{"compound": "MgNi2O3", "space_group": "C2/m", "method": "PBEsol", "energy of formation [eV per atom]": -1.35}
{"compound": "monoclinic zirconium vanadium carbide ZrVC", "space_group": "P21/m", "method": "PET-OMat-S (machine-learned potential)", "energy of formation [eV per atom]": -0.45}